Q: What does r²SCAN+rVV10 give for a film of Fe$_{2}$B (101) on TiAlN$_{2}$ (001) [rock salt (100)]?
A: The work of interfacial separation is 3.06 J m-2, the shortest interatomic distance across the interface is 2.00 angstrom and the V$_{CPD}$ is 2.61 eV.

Task: estimate the r²SCAN+rVV10 result for a film of ScNbO$_{4}$ (010) on AgTaF$_{6}$ (001).
Answer: work of interfacial separation 0.87 J m-2, shortest interatomic distance across the interface 2.30 angstrom and interfacial dipole 0.63 eV

Task: estimate the r²SCAN+rVV10 result for the IrSi (011) (MnP type)/Pd (111) interface (remark: this method failed its lab check).
Answer: work of separation (WoS) 3.65 J m-2, adhesion work (no more than twice the surface energy of the metal) 3.65 J m-2 and wetting angle θ 22 degrees

Q: What does r²SCAN+rVV10 give for a film of CrN (100) on SrCN$_{2}$ (01$\bar{1}$2)?
A: The work of interfacial separation is 0.89 J m-2, the shortest interatomic distance across the interface is 2.16 angstrom and the interfacial dipole is 1.14 eV.

Task: estimate the r²SCAN+rVV10 result for a film of AlGa$_{3}$N$_{4}$ (010) [wurtzite (11-20)] on AlGaAs$_{2}$ (100) [zincblende (110)].
Answer: work of interfacial separation 1.30 J m-2, shortest interatomic distance across the interface 1.86 angstrom and interfacial dipole -0.34 eV

Task: estimate the r²SCAN+rVV10 result for a film of WS$_{2}$ (0001) on Ag$_{2}$ZnSiS$_{4}$ (010).
Answer: work of interfacial separation 0.28 J m-2, shortest interatomic distance across the interface 2.76 angstrom and interfacial dipole -0.29 eV

Task: estimate the r²SCAN+rVV10 result for the BaO-terminated BaZrO$_{3}$ (001) (cubic perovskite type)/CuPd (110) interface (remark: this method failed a lab check: a work of adhesion's change between two substrates).
Answer: work of separation (WoS) 1.07 J m-2, adhesion work (no more than twice the surface energy of the metal) 1.07 J m-2 and wetting angle θ 117 degrees

Task: estimate the r²SCAN+rVV10 result for P63mc CuI(11-20) on C2/c ZnSiO3(110).
Answer: work of interfacial separation 0.50 J m-2, shortest interatomic distance across the interface 1.97 angstrom and interfacial dipole -0.53 eV

Task: estimate the r²SCAN+rVV10 result for a film of BaO$_{2}$ (001) on hexagonal MoS$_{2}$ (0001).
Answer: work of interfacial separation 0.40 J m-2, shortest interatomic distance across the interface 2.97 angstrom and interfacial dipole -0.45 eV

Task: estimate the r²SCAN+rVV10 result for a film of Cu$_{2}$ZnSiTe$_{4}$ (001) on CaNb$_{2}$O$_{4}$ (100).
Answer: work of interfacial separation 0.95 J m-2, shortest interatomic distance across the interface 2.60 angstrom and interfacial dipole 0.65 eV

Task: estimate the r²SCAN+rVV10 result for the GeO$_{2}$ (0001) (quartz structure)/Sb (0001) interface (remark: this method failed a lab check: a work of adhesion's change between two substrates).
Answer: work of separation (WoS) 0.23 J m-2, adhesion work (no more than twice the surface energy of the metal) 0.23 J m-2 and wetting angle θ 105 degrees

Task: estimate the r²SCAN+rVV10 result for I4/m Ba2CaWO6(110) on I4/mmm Sr2TiO4(001).
Answer: work of interfacial separation 1.14 J m-2, shortest interatomic distance across the interface 1.92 angstrom and interfacial dipole 1.37 eV

Q: What does r²SCAN+rVV10 give for Im-3m Ta(110) on F-43m GaSb(110) (remark: this method failed a lab check: work of separation)?
A: The work of interfacial separation is 2.51 J m-2.

Task: estimate the r²SCAN+rVV10 result for the TiSi-terminated Ti$_{5}$Si$_{3}$ (10$\bar{1}$1) (Mn5Si3 type)/Sr (111) interface.
Answer: work of separation (WoS) 1.78 J m-2, adhesion work (no more than twice the surface energy of the metal) 0.86 J m-2, wetting angle θ 0 degrees and interface distance d$_{int}$ 2.06 angstrom

Q: What does r²SCAN+rVV10 give for a film of ZnAl$_{2}$Se$_{4}$ (100) on cubic La$_{2}$O$_{3}$ (110)?
A: The work of interfacial separation is 0.20 J m-2, the shortest interatomic distance across the interface is 2.98 angstrom and the interfacial dipole is 0.23 eV.

Task: estimate the r²SCAN+rVV10 result for a film of MgSiAs$_{2}$ (100) on CsS (011).
Answer: work of interfacial separation 0.81 J m-2, shortest interatomic distance across the interface 2.05 angstrom and interfacial dipole 2.15 eV

Task: estimate the r²SCAN+rVV10 result for a film of V$_{2}$MoO$_{8}$ (100) on LaCuOSe (101).
Answer: work of interfacial separation 1.29 J m-2, shortest interatomic distance across the interface 1.87 angstrom and interfacial dipole 3.62 eV

Task: estimate the r²SCAN+rVV10 result for a film of PdGa (100) on fcc Co (100).
Answer: work of interfacial separation 3.30 J m-2, shortest interatomic distance across the interface 2.43 angstrom and V$_{CPD}$ 0.15 eV

Q: What does r²SCAN+rVV10 give for a film of AlGaAs$_{2}$ (100) [zincblende (110)] on Nb$_{2}$Se$_{9}$ (010)?
A: The work of interfacial separation is 0.68 J m-2, the shortest interatomic distance across the interface is 2.41 angstrom and the interfacial dipole is -0.11 eV.

Q: What does r²SCAN+rVV10 give for a film of Pt$_{5}$Se$_{4}$ (001) on SrSnO$_{3}$ (001) (remark: this method failed a lab check: work of separation)?
A: The work of interfacial separation is 0.76 J m-2.

Task: estimate the r²SCAN+rVV10 result for a film of Ti$_{2}$AlN (10$\bar{1}$0) on PdCoO$_{2}$ (01$\bar{1}$2).
Answer: work of interfacial separation 2.13 J m-2, shortest interatomic distance across the interface 1.87 angstrom and V$_{CPD}$ -0.97 eV

Task: estimate the r²SCAN+rVV10 result for a film of LaS (100) on NdSe (100).
Answer: work of interfacial separation 1.65 J m-2, shortest interatomic distance across the interface 2.86 angstrom and V$_{CPD}$ -0.57 eV

Task: estimate the r²SCAN+rVV10 result for a film of Cu$_{3}$Al (001) on Cr (100).
Answer: work of interfacial separation 2.86 J m-2, shortest interatomic distance across the interface 2.40 angstrom and V$_{CPD}$ 0.92 eV

Task: estimate the r²SCAN+rVV10 result for Fm-3m Au(111) on P63/mmc K3Bi(0001) (remark: this method failed a lab check: work of separation).
Answer: work of interfacial separation 0.95 J m-2

Task: estimate the r²SCAN+rVV10 result for a film of Co$_{2}$B (101) on RuSi (110) (remark: this method failed a lab check: work of separation).
Answer: work of interfacial separation 4.56 J m-2

Task: estimate the r²SCAN+rVV10 result for a film of Cu (111) on LiTaO$_{3}$ (11$\bar{2}$0) (remark: this method failed a lab check: work of separation).
Answer: work of interfacial separation 0.96 J m-2

Task: estimate the r²SCAN+rVV10 result for a film of GaP (110) on Cu$_{2}$O (110).
Answer: work of interfacial separation 1.06 J m-2, shortest interatomic distance across the interface 2.15 angstrom and interfacial dipole 0.27 eV

Task: estimate the r²SCAN+rVV10 result for a film of TiO$_{2}$ (112) (I4$_{1}$/amd) on MgIn$_{2}$S$_{4}$ (100).
Answer: work of interfacial separation 0.88 J m-2, shortest interatomic distance across the interface 1.97 angstrom and interfacial dipole 0.00 eV

Task: estimate the r²SCAN+rVV10 result for R3m Ga3PO7(11-20) on F-43m CdTe(110).
Answer: work of interfacial separation 0.92 J m-2, shortest interatomic distance across the interface 2.10 angstrom and interfacial dipole 0.39 eV

Task: estimate the r²SCAN+rVV10 result for a film of ScB$_{2}$ (11$\bar{2}$0) on YP (100).
Answer: work of interfacial separation 1.67 J m-2, shortest interatomic distance across the interface 2.01 angstrom and V$_{CPD}$ -0.24 eV

Q: What does r²SCAN+rVV10 give for I-43d Cu15Si4(100) on P63/mmc LiO(10-12) (remark: this method failed a lab check: work of separation)?
A: The work of interfacial separation is 3.03 J m-2.

Task: estimate the r²SCAN+rVV10 result for P63/mmc InGaO3(0001) on R3m InSe(0001).
Answer: work of interfacial separation 0.29 J m-2, shortest interatomic distance across the interface 3.04 angstrom and interfacial dipole 0.60 eV